[r²SCAN] 4H-carborundum [P6_3mc], C_i-B_Si associate, 4H polytype, charge 0, Cs symmetry, atom: the defect's B, with 3 C as neighbours: highest single-atom vibrational wavenumber with all other atoms frozen = 1064 cm^-1, Einstein wavenumber along the intermediate principal axis (all other atoms fixed) = 822 cm^-1, ν̃_E (softest axis, all other atoms fixed) = 600 cm^-1
[r²SCAN] monoclinic hafnium(IV) oxide [P2_1/c], Sr_Hf-N_O associate, charge +2, at a 3-fold site of O, C1 symmetry, atom: the defect's N, with 2 O, 3 Hf and 1 Sr as neighbours: highest single-atom vibrational wavenumber with all other atoms frozen = 912 cm^-1, Einstein wavenumber along the intermediate principal axis (all other atoms fixed) = 708 cm^-1, ν̃_E (softest axis, all other atoms fixed) = 318 cm^-1
[r²SCAN] α-quartz silicon(IV) oxide, N_O, charge +1, C1 symmetry, atom: the defect's N, with 2 Si as neighbours: highest single-atom vibrational wavenumber with all other atoms frozen = 819 cm^-1, Einstein wavenumber along the intermediate principal axis (all other atoms fixed) = 357 cm^-1, ν̃_E (softest axis, all other atoms fixed) = 309 cm^-1
[r²SCAN] diamond cubic Si [Fd-3m], S on Si's site next to interstitial O, charge 0, Cs symmetry, atom: the defect's S, with 3 Si and 1 O as neighbours: highest single-atom vibrational wavenumber with all other atoms frozen = 360 cm^-1, Einstein wavenumber along the intermediate principal axis (all other atoms fixed) = 236 cm^-1, ν̃_E (softest axis, all other atoms fixed) = 208 cm^-1